Simulation summary

amorphous SiO2 with 4.1 OH/nm², MoOCl4 adsorbed on a full inhibitor layer of trimethoxy(propyl)silane (bound by Si(nPr)(OMe)3 + H* → SiC5H13O2* + CH4O; 2.8 per nm²), in-plane cell area 1.45 nm², pressure of the gas 10 Pa | transition-state theory on HSE06-D3(BJ)//r2SCAN+rVV10 (remark: not checked against measurements; one patch of a glass that a learned potential made; the slab has a lower form; with estimated vibrations) | log10(θ) at adsorption-desorption equilibrium for the intact molecule, 400 °C, reactions ignored -9.0